Simulation summary

Within PBEsol ΔSCF on r²SCAN+rVV10 geometries, a Cl atom (bonded to W, and to Ta of the surface; Cl-W 2.43 Å, Cl-surface Ta 2.41 Å; one of 2 alike) of intact adsorbed WCl5 on distorted, bare (100) slab of cubic TaN (adsorption density 0.65 nm⁻²) (remark: not checked against measurements; the thin slab distorts; the surface is metastable, as it has a lower form; the slab is probably too thin, so it may be 0.4 eV off) is found to have a Cl 2p3/2 binding energy shift relative to Cl bonded to H in gas-phase HCl (work function of the adsorbate-free surface added) of -4.38 eV. A Cl atom (in Cl3V; bonded to V) of the adsorbed product of the step O-H* + VCl4 → O-VCl3* + HCl on α-cristobalite SiO2(101) slab with single (Q3) silanols at a coverage of 4.9 nm⁻² (adsorption density 0.61 nm⁻²) was studied in r²SCAN ΔSCF on r²SCAN+rVV10 geometries (remark: not checked against measurements; the product may have lower forms), where its Cl 2p3/2 XPS chemical shift referenced to the Cl atom bonded to H in the free HCl molecule equals -3.22 eV, its Cl 2p3/2 BE shift, initial-state part (reference: Cl bonded to H in gas-phase HCl) equals -0.74 eV and its final-state contribution to the Cl 2p3/2 core-level shift relative to Cl bonded to H in gas-phase HCl equals -2.48 eV. Within r²SCAN ΔSCF on r²SCAN+rVV10 geometries, a Cl atom (in Cl3W; bonded to W, and to 3 Ta of the surface; one of 3 alike) of the adsorbed product of the step WCl4* → WCl3* + Cl* (earlier: WCl5 dissociates at its bond to Cl) on bare Ta(110) (coverage 0.81 per nm²) (remark: not checked against measurements; the product may have lower forms) is found to have a Cl 2p3/2 binding energy shift relative to Cl bonded to H in gas-phase HCl (work function of the adsorbate-free surface added) of -2.37 eV, a Cl 2p3/2 BE shift, initial-state part (adsorbate-free surface WF added, reference: Cl bonded to H in gas-phase HCl) of 2.06 eV and a Cl 2p3/2 BE shift due to final-state effects, referenced to Cl bound to H in HCl vapor (WF of the adsorbate-free surface added to the BE) of -4.43 eV. A Cl atom (bonded to 2 In of the surface) of reacted Cl2 (split into Cl (on O) and Cl (on In)) on pristine bixbyite-type In2O3(111) (adsorption density 0.56 nm⁻²) was studied in r²SCAN ΔSCF on r²SCAN+rVV10 geometries (remark: not checked against measurements; other products may be lower), where its Cl 2p3/2 core-level shift (CLS) from Cl bonded to Cl in the free Cl2 molecule equals -4.39 eV, its initial-state component of the Cl 2p3/2 binding-energy shift with respect to Cl bonded to one other Cl in the free Cl2 molecule equals -2.07 eV and its Cl 2p3/2 final-state shift with respect to Cl bound to Cl in gas-phase Cl2 equals -2.32 eV. A Cl atom (in Cl5W; bonded to W, and to Hf of the surface) of reacted WCl6 (split into Cl5W (on Hf and O) and Cl (on Hf)) on hydroxylated monoclinic HfO2(-111), with 2.3 terminal OH and 2.3 bridging OH per nm² (coverage 0.76 per nm²) was studied in r²SCAN ΔSCF on r²SCAN+rVV10 geometries (remark: not checked against measurements; other products may be lower), where its Cl 2p3/2 XPS chemical shift referenced to the Cl atom bonded to W in the free WCl6 molecule equals -1.64 eV, its Cl 2p3/2 BE shift, initial-state part (reference: Cl bonded to W in gas-phase WCl6) equals -0.84 eV and its final-state contribution to the Cl 2p3/2 core-level shift relative to Cl bonded to W in gas-phase WCl6 equals -0.80 eV. A Cl atom (bonded to Zr; one of 2 alike) of intact adsorbed ZrCl4 on pristine GaAs(110) (adsorption density 0.74 nm⁻²) was studied in PBEsol ΔSCF on r²SCAN+rVV10 geometries (remark: not checked against measurements), where its Cl 2p3/2 XPS chemical shift referenced to the Cl atom bonded to Zr in the free ZrCl4 molecule equals -2.31 eV. A Cl atom (in Cl3Si; bonded to Si; one of 2 alike) of reacted SiCl4 (split into Cl3Si (on S and Zn) and Cl (on Zn)) on bare zinc-blende ZnS(110) (adsorption density 0.82 nm⁻²) was studied in HSE06 ΔSCF on r²SCAN+rVV10 geometries (remark: not checked against measurements; other products may be lower), where its Cl 2p3/2 XPS chemical shift referenced to the Cl atom bonded to Si in the free SiCl4 molecule equals -1.64 eV. Within RPBE ΔSCF on r²SCAN+rVV10 geometries, a Cl atom (in Cl3W; bonded to W, and to 2 Rh of the surface) of the adsorbed product of the step WCl4* → WCl3* + Cl* (earlier: WCl5 dissociates at its bond to Cl) on bare Rh(111) (coverage 1.01 per nm²) (remark: not checked against measurements; the product may have lower forms) is found to have a Cl 2p3/2 binding energy shift relative to Cl bonded to H in gas-phase HCl (work function of the adsorbate-free surface added) of -3.52 eV. A Cl atom (in Cl2Nb; bonded to Nb, and to W of the surface; one of 2 alike) of reacted NbCl5 (split into Cl2Nb (on W) and 3 × Cl (on W)) on clean (110) surface of tungsten (adsorption density 0.88 nm⁻²) was studied in PBEsol ΔSCF on r²SCAN+rVV10 geometries (remark: not checked against measurements; other products may be lower), where its ΔEB(Cl 2p3/2) + Φ(adsorbate-free surface), relative to the average over 5 Cl bonded to Nb in gaseous NbCl5 equals -1.77 eV. Within r²SCAN ΔSCF on r²SCAN+rVV10 geometries, a Cl atom (bonded to Si; Cl-Si 2.04 Å; one of 4 alike) of intact adsorbed Si2Cl6 on bare Ge(100), with buckled dimers (p(2×2)) (coverage 0.78 per nm²) (remark: not checked against measurements; at best metastable, as a reacted form is lower) is found to have a Cl 2p3/2 XPS chemical shift referenced to the Cl atom bonded to Si in the free Si2Cl6 molecule of -2.17 eV, a Cl 2p3/2 BE shift, initial-state part (reference: Cl bonded to Si in gas-phase Si2Cl6) of -0.59 eV and a final-state contribution to the Cl 2p3/2 core-level shift relative to Cl bonded to Si in gas-phase Si2Cl6 of -1.58 eV. A Cl atom (bonded to 2 Ga of the surface) of reacted HfCl4 (split into Cl3Hf (on Ga and O) and Cl (on Ga)) on pristine (010) facet of β-phase Ga2O3 (adsorption density 0.73 nm⁻²) was studied in HSE06 ΔSCF on r²SCAN+rVV10 geometries (remark: not checked against measurements; the surface is metastable, as it has a lower form; other products may be lower), where its Cl 2p3/2 XPS chemical shift referenced to the Cl atom bonded to Hf in the free HfCl4 molecule equals -0.47 eV. Within RPBE ΔSCF on r²SCAN+rVV10 geometries, a Cl atom (bonded to W) of intact adsorbed WCl5 on clean (111) surface of iridium (adsorption density 0.98 nm⁻²) (remark: not checked against measurements; a charge-transfer final state, so the main line may lie higher) is found to have a Cl 2p3/2 binding energy shift relative to Cl bonded to H in gas-phase HCl (work function of the adsorbate-free surface added) of -4.28 eV. Within HSE06 ΔSCF on r²SCAN+rVV10 geometries, a Cl atom (bonded to Si; accepting 2 H bonds from O; Cl-Si 2.25 Å) of intact adsorbed SiH2Cl2 on (111) facet of MgO, hydroxylated to 13.1 bridging OH per nm² (adsorption density 1.09 nm⁻²) (remark: not checked against measurements; at best metastable, as a reacted form is lower; a bond of the surface opens) is found to have a Cl 2p3/2 XPS chemical shift referenced to the Cl atom bonded to Si in the free SiH2Cl2 molecule of -4.95 eV. A Cl atom (in BCl2; bonded to B; one of 2 alike) of reacted BCl3 (split into BCl2 (on O) and Cl (on Al)) on α-Al2O3 with a hydroxylated (0001) facet carrying terminal OH at 5.1 nm⁻² and bridged OH at 5.1 nm⁻² (adsorption density 0.73 nm⁻²) was studied in r²SCAN ΔSCF on r²SCAN+rVV10 geometries (remark: not checked against measurements; other products may be lower), where its Cl 2p3/2 XPS chemical shift referenced to the Cl atom bonded to B in the free BCl3 molecule equals -2.01 eV, its Cl 2p3/2 BE shift, initial-state part (reference: Cl bonded to B in gas-phase BCl3) equals -1.25 eV and its final-state contribution to the Cl 2p3/2 core-level shift relative to Cl bonded to B in gas-phase BCl3 equals -0.76 eV.